First-principles data

Within r2SCAN, the La-Ga-Al compound La3GaAl3 (C2/m) is found to have a g(E_F) of 0.51 per eV per atom.
the Mg-Ir-Au compound Mg2IrAu (I4/mmm) was studied in r2SCAN, where its g(E_F) equals 0.24 per eV per atom.
the V-Au compound V5Au (Cmmm) was studied in r2SCAN, where its g(E_F) equals 0.78 per eV per atom.
Within r2SCAN, the Ti-Sn-Bi compound Ti10Sn3Bi3 (P-62m) is found to have a g(E_F) of 0.59 per eV per atom.
Within r2SCAN, neodymium osmium arsenide (NdOs4As12) (Im-3) is found to have a g(E_F) of 0.51 per eV per atom.
Y6TeSe5 (C2/m) was studied in r²SCAN+rVV10, where its g(E_F) equals 0.42 per eV per atom.
Within r2SCAN, the Ta-Mn-Fe-Co compound TaMnFeCo (F-43m) is found to have a g(E_F) of 0.44 per eV per atom.
the Ca-Pd-Au compound Ca2Pd3Au (R-3m) was studied in r2SCAN, where its g(E_F) equals 0.39 per eV per atom.